Formula, Space group, Case, Functional, Result
Cr5 K1 Se8, C2/m, "neutral Cr monovacancy (site 3 of 3), 28-atom cell", r2SCAN, mean radial displacement of the defect's first coordination shell (positive outward) 0.078 Å; maximum host-atom displacement Δr_max 0.434 Å
Rb2AuCuTe2, C2/m, "(100) surface, 8.0 Å film", LDA, E_vac − E_CBM 2.30 eV
Ni4AgS8, F-43m, -, MS-B86bl, "near-Fermi-level density of states (DOS, window half-width ≈ 0.4 eV) 0.496 states/eV per atom"
Al4 N8 Sc3 Y1, Cm, "neutral Al monovacancy (site 4 of 4), 48-atom cell, from the pure elements", SevenNet-l3i5 (machine-learned potential), formation enthalpy 5.60 eV